DFT results

Task: estimate the rev-vdW-DF2 result for Al(CH3CH(CH2)CH3)Cl2 adsorbed on Al/Cu-terminated η2-CuAl(001) (axes b < c < a).
Answer: d_min(Al–Cu), adsorbate Al to surface Cu 2.37 Å, shortest adsorbate-surface Al-Al bond length 3.03 Å, d_min(Cl–Al), adsorbate Cl to surface Al 2.38 Å, internal Al-C bond length of the adsorbate 1.97 Å, largest C-C bond length inside the adsorbate 1.54 Å and internal Al-Cl bond length of the adsorbate 2.35 Å